HfN$_{4}$Ti$_{3}$ [Cmmm, orthorhombic] by DFT (r2SCAN) → vibrational free energy (50 K) 68 meV/atom, vibrational free energy (100 K) 67 meV/atom, vibrational free energy (200 K) 60 meV/atom, vibrational free energy (298 K) 46 meV/atom, vibrational free energy (600 K) -34 meV/atom, vibrational free energy (1000 K) -196 meV/atom
zircon GeO$_{4}$Th, absolute temperature 300 K by DFT (r2SCAN) → lattice thermal conductivity (a) 11 W/(m K), lattice thermal conductivity (b) 11 W/(m K), lattice thermal conductivity (c) 12 W/(m K)